DFT results

[SOGGA] PbSnC3Si3 (Pm): formation energy = 0.55 eV per atom